Sb₄SeS₂ [R3̄m, no. 166] | optB88-vdW | formation energy: -0.17 eV/atom
Zr₂In₂N [P3̄m1, no. 164] | r2SCAN | formation energy: -0.90 eV/atom
TlAgHgSe₃ [Cm, no. 8] | HSE06 | formation energy: -0.28 eV/atom
Bi8Al16PoSe31 [P1] | HSEsol | formation energy: -0.83 eV/atom
NiSn₇Ge₁₆O₄₈ [C2, no. 5] | HSEsol | formation energy: -1.65 eV/atom
Co₁₆Ru₄₇Ga [Cm, no. 8] | r2SCAN | formation energy: 0.12 eV/atom
Ni₆AlGe [Fm3̄m, no. 225] | r2SCAN | formation energy: -0.33 eV/atom
Ga5As3Te3 [Pmm2] | r2SCAN+rVV10 | formation energy: -0.40 eV/atom
Nd2GeS [C2/c] | r2SCAN | formation energy: -1.70 eV/atom
HfTe₄ [P2₁/m, no. 11] | r2SCAN | formation energy: -0.58 eV/atom
ZrTiAl [P63/mmc] | r2SCAN | formation energy: -0.36 eV/atom
Sr₃WN₄ [Pmn2₁, no. 31] | r2SCAN | formation energy: -1.14 eV/atom
Ra₃Er₂O₅Cl₂ [I4/mmm, no. 139] | r2SCAN | formation energy: -3.31 eV/atom
Sr₂GaSi [Amm2, no. 38] | r2SCAN | formation energy: -0.54 eV/atom
NaSrBi2 [C2/m], no spin | r2SCAN | formation energy: -0.59 eV/atom
MgIn [Pm, no. 6], nonmagnetic calculation | r2SCAN | formation energy: -0.12 eV/atom